DFT results

At the transition-state theory on ωB97M-V//r²SCAN+rVV10 level, the reaction Mo(PhEt)(PhEt·H)* + H2 → MoH(PhEt)(PhEt·H)* + H* (with that H on an atom that held the fragment, and then MoC16H22 leaves to the gas) on amorphous SiO<sub>2</sub> with 4.1 OH per nm² after the reaction O-H* + Mo(PhEt)2 → O-Mo(PhEt)(PhEt·H)* (1.45 nm² surface unit cell, gas-phase pressure of 10 Pa) (remark: not checked against measurements; one patch of a glass that a learned potential made; the precursor's own reaction is doubtful; the slab has a lower form) shows an Arrhenius activation energy for desorption of the gaseous product at 250 °C of 1.34 eV and a log10 of the desorption rate constant of the gaseous product in s⁻¹ at 250 °C of 6.9.

At the transition-state theory on HSE06-D3(BJ)//r²SCAN+rVV10 level, the reaction Cl* + Hf(NEtMe)4 → NEtMe* + HfCl(NEtMe)3 (Hf(NEtMe)4 = tetrakis(ethylmethylamido)hafnium) on chlorinated m-HfO<sub>2</sub>(-111) (2.3 terminal Cl/nm², 6.9 bridging Cl/nm²) (1.31 nm² surface unit cell, gas-phase pressure of 10 Pa) (remark: not checked against measurements; includes the strain of a crowded layer) shows an Arrhenius activation energy for desorption of the gaseous product at 250 °C of 0.88 eV and a log10 of the desorption rate constant of the gaseous product in s⁻¹ at 250 °C of 8.9.